Simulation summary

decomposition of SiH2I2* to SiHI2* + H* over silicon-terminated Mo3Si(110) with preadsorbed oxygen (17.0 atoms/nm²), lateral cell area: 1.35 nm² by harmonic transition-state theory on optB88-vdW//rev-vdW-DF2 (remark: the same calculation in rev-vdW-DF2 missed its lab check on clean surfaces' barriers; the layer has a lower arrangement that the search missed; the barrier may be too high, as the path starts above the reactants' lowest state; the saddle has no imaginary mode on a rigid slab; the surface itself rearranges; counts from the reactant's rearranged layer; the top may be too high, as its layer is in a higher form than the reactant's; the search may have missed a lower arrangement of the layer; may include a further rebuilding of the surface; any barrier to entering the layer is left out; the saddle is mainly another motion than the bond's breaking) → log10 of the probability of reaction per impinging gas molecule at 300 °C, provided the layer does not block it -4.2